Calculated properties

With ωB97M-V//ωB97X-D3(BJ), we obtain for gaseous SiF2(NEt2) (name: (diethylamido)difluorosilicon) a Si 3s contribution to the hole orbital after ionisation without geometry relaxation of 27 %, a N 2p contribution to the hole orbital after ionisation without geometry relaxation of 25 %, a Si 3p contribution to the hole orbital after ionisation without geometry relaxation of 24 %, a F 2p contribution to the hole orbital after ionisation without geometry relaxation of 10 %, a C 2p contribution to the hole orbital after ionisation without geometry relaxation of 5 % and a hole-orbital weight outside the occupied free-atom shells (vertical ionization) of 6 %.

Calculations on gaseous SiF2(OSiH3) (name: difluoro(siloxo)silicon) with ωB97M-V//ωB97X-D3(BJ) yield a Si 3s contribution to the hole orbital after ionisation without geometry relaxation of 36 %, a Si 3p contribution to the hole orbital after ionisation without geometry relaxation of 31 %, a F 2p contribution to the hole orbital after ionisation without geometry relaxation of 14 %, an O 2p contribution to the hole orbital after ionisation without geometry relaxation of 11 %, a hole-orbital weight outside the occupied free-atom shells (vertical ionization) of 6 % and a r.m.s. radius of the orbital that loses an electron on vertical ionisation of 1.5 angstrom.

With ωB97M-V//ωB97X-D3(BJ), we obtain for gaseous SiF(OSiH3) (name: fluoro(siloxo)silicon) a Si 3s contribution to the hole orbital after ionisation without geometry relaxation of 49 %, a Si 3p contribution to the hole orbital after ionisation without geometry relaxation of 30 %, a F 2p contribution to the hole orbital after ionisation without geometry relaxation of 10 %, an O 2p contribution to the hole orbital after ionisation without geometry relaxation of 7 % and a r.m.s. radius of the orbital that loses an electron on vertical ionisation of 1.6 angstrom.

With ωB97M-V//ωB97X-D3(BJ), we obtain for gaseous SiCl2(OH2) (name: aquadichlorosilicon) a Si 3s contribution to the hole orbital after ionisation without geometry relaxation of 35 %, a Cl 3p contribution to the hole orbital after ionisation without geometry relaxation of 33 %, a Si 3p contribution to the hole orbital after ionisation without geometry relaxation of 26 % and a r.m.s. radius of the orbital that loses an electron on vertical ionisation of 1.9 angstrom.

With ωB97M-V//ωB97X-D3(BJ), we obtain for gaseous SiF2(OH) (name: difluoro(hydroxo)silicon) a Si 3s contribution to the hole orbital after ionisation without geometry relaxation of 37 %, a Si 3p contribution to the hole orbital after ionisation without geometry relaxation of 28 %, a F 2p contribution to the hole orbital after ionisation without geometry relaxation of 14 %, an O 2p contribution to the hole orbital after ionisation without geometry relaxation of 13 %, a hole-orbital weight outside the occupied free-atom shells (vertical ionization) of 7 % and a r.m.s. radius of the orbital that loses an electron on vertical ionisation of 1.5 angstrom.

Calculations on gaseous SiCl2(NMe3) (name: dichloro(trimethylamine)silicon) with ωB97M-V//ωB97X-D3(BJ) yield a Si 3s contribution to the hole orbital after ionisation without geometry relaxation of 32 %, a Si 3p contribution to the hole orbital after ionisation without geometry relaxation of 32 %, a Cl 3p contribution to the hole orbital after ionisation without geometry relaxation of 26 %, a N 2p contribution to the hole orbital after ionisation without geometry relaxation of 4 % and a r.m.s. radius of the orbital that loses an electron on vertical ionisation of 1.9 angstrom.

Calculations on gaseous SiF2(NH2) (name: amidodifluorosilicon) with ωB97M-V//ωB97X-D3(BJ) yield a Si 3s contribution to the hole orbital after ionisation without geometry relaxation of 33 %, a Si 3p contribution to the hole orbital after ionisation without geometry relaxation of 28 %, a N 2p contribution to the hole orbital after ionisation without geometry relaxation of 18 %, a F 2p contribution to the hole orbital after ionisation without geometry relaxation of 12 %, a hole-orbital weight outside the occupied free-atom shells (vertical ionization) of 6 % and a r.m.s. radius of the orbital that loses an electron on vertical ionisation of 1.6 angstrom.